First-principles data

wurtzite GaN [P63mc], interstitial Fe, charge +1, spin 3/2, about C3v symmetry, nucleus: Ga with 4 N at 1.94 to 1.95 Å, 4.04 Å from the atom with the most spin, mean of 3 alike by PBEsol on HSE06 geometries (remark: the isotropic part lacks core polarization) => gallium-69 contact hyperfine constant 40.5 MHz, ⁶⁹Ga anisotropic hyperfine parameter b (A∥ = a + 2b) 1.94 MHz
β-Ga<sub>2</sub>O<sub>3</sub>, Zn replacing Ga, charge +1, spin 1, on the Ga site with 4 O at a mean 1.84 Å, about Cs symmetry, nucleus: Ga with 6 O at 1.92 to 2.06 Å, 2.04 Å from the atom with the most spin, mean of 2 alike by r2SCAN on HSE06 geometries (remark: the isotropic part lacks core polarization; in a test radical the isotropic part was over 25% off the all-electron value) => gallium-69 contact hyperfine constant -24.6 MHz, ⁶⁹Ga anisotropic hyperfine parameter b (A∥ = a + 2b) 0.18 MHz
zinc-blende GaAs [F-43m], O on As's site, charge 0, spin 1/2, about C3v symmetry, nucleus: Ga with 4 As at 2.45 to 2.46 Å, 4.05 Å from the atom with the most spin, mean of 3 alike by HSE06 hybrid DFT (remark: this charge is never the stable one; the isotropic part lacks core polarization) => gallium-69 contact hyperfine constant 125 MHz, ⁶⁹Ga anisotropic hyperfine parameter b (A∥ = a + 2b) 5.68 MHz
zinc-blende GaP [F-43m], Ga-site vacancy, charge -2, spin 1/2, about C3v symmetry, nucleus: Ga with 4 P at 2.36 to 2.39 Å, 2.36 Å from the atom with the most spin, mean of 3 alike by DD-PBE0 on HSE06 geometries (remark: the isotropic part lacks core polarization) => gallium-69 contact hyperfine constant -34.2 MHz, ⁶⁹Ga anisotropic hyperfine parameter b (A∥ = a + 2b) 2.63 MHz
InGaZnO<sub>4</sub> [P2/m], H–Li defect pair (H<sub>i</sub>–Li<sub>Zn</sub>), Ga and Zn ordered in rows, charge +1, spin 1/2, about C1 symmetry, nucleus: Ga with 5 O at 1.85 to 2.11 Å, 1.97 Å from the atom with the most spin by r2SCAN on HSE06 geometries (remark: the isotropic part lacks core polarization; in a test radical the isotropic part was over 25% off the all-electron value) => gallium-69 contact hyperfine constant -56.0 MHz, ⁶⁹Ga anisotropic hyperfine parameter b (A∥ = a + 2b) -1.08 MHz
low quartz (SiO<sub>2</sub>), N–Ga defect pair (N<sub>O</sub>–Ga<sub>Si</sub>), charge +1, spin 1/2, about C1 symmetry, nucleus: Ga with 3 O at 1.74 to 2.06 Å and 1 N at 1.95 Å, part of the defect, 1.95 Å from the atom with the most spin by HSE06 hybrid DFT (remark: the isotropic part lacks core polarization) => gallium-69 contact hyperfine constant -98.4 MHz, ⁶⁹Ga anisotropic hyperfine parameter b (A∥ = a + 2b) -2.75 MHz
c-Si, Sn–Ga defect pair (Sn<sub>Si</sub>–Ga<sub>Si</sub>), charge 0, spin 1/2, about C3v symmetry, nucleus: Ga with 3 Si at 2.36 to 2.37 Å and 1 Sn at 2.66 Å, part of the defect, 2.66 Å from the atom with the most spin by r2SCAN on HSE06 geometries (remark: probably depends on the cell's size; the isotropic part lacks core polarization; in a test radical the isotropic part was over 25% off the all-electron value) => gallium-69 contact hyperfine constant -16.3 MHz, ⁶⁹Ga anisotropic hyperfine parameter b (A∥ = a + 2b) 32.6 MHz